{"formula": "Sr3PtTi2O9", "sg": "C2/m, #12", "xc": "r2SCAN", "enthalpy of formation [eV atom⁻¹]": -2.88}
{"formula": "Hf5TaC6", "sg": "C2/m, #12", "xc": "r2SCAN", "enthalpy of formation [eV atom⁻¹]": -1.05}
{"formula": "Tl5Nb4Se8", "sg": "R3m, #160", "xc": "r²SCAN+rVV10", "enthalpy of formation [eV atom⁻¹]": -0.78}
{"formula": "NaLi6Be4Mo9Si14N36", "sg": "Amm2, #38", "xc": "r²SCAN+rVV10", "enthalpy of formation [eV atom⁻¹]": -1.19}
{"formula": "orthorhombic Bi2Se3", "sg": "Pnma", "xc": "r²SCAN+rVV10", "enthalpy of formation [eV atom⁻¹]": -0.43, "experiment": "Bi2Se3 (tetradymite type, R-3m): formation enthalpy -140 kJ/mol (273 K)"}
{"formula": "Ta12Ge2C11", "sg": "P-3m1, #164", "xc": "r2SCAN", "enthalpy of formation [eV atom⁻¹]": -0.61}
{"formula": "YIr3Sn2", "sg": "Pmmn, #59", "xc": "r2SCAN", "enthalpy of formation [eV atom⁻¹]": -0.49}
{"formula": "Cr4Ge2O9Cl2", "sg": "P321, #150", "xc": "r²SCAN+U+rVV10", "enthalpy of formation [eV atom⁻¹]": -2.04}
{"formula": "Ba3Y2O6", "sg": "R-3c", "xc": "r2SCAN", "enthalpy of formation [eV atom⁻¹]": -3.26}
{"formula": "CsPd2As2", "sg": "C2/m, #12", "xc": "PBEsol", "enthalpy of formation [eV atom⁻¹]": -0.51}
{"formula": "CuGeO3", "sg": "C2/m", "xc": "r²SCAN+U+rVV10", "enthalpy of formation [eV atom⁻¹]": -1.43}
{"formula": "GeSi2P4", "sg": "I4/m, #87", "xc": "r2SCAN", "enthalpy of formation [eV atom⁻¹]": -0.10}